[GGA-PBEsol] WMo2GeSi5 (Cm): formation enthalpy = -0.47 eV atom⁻¹
[GGA-PBE] Li2TaNbO6 (C2/c) (remark: doubtful: it includes the strain energy of another functional's geometry): formation enthalpy = -2.62 eV atom⁻¹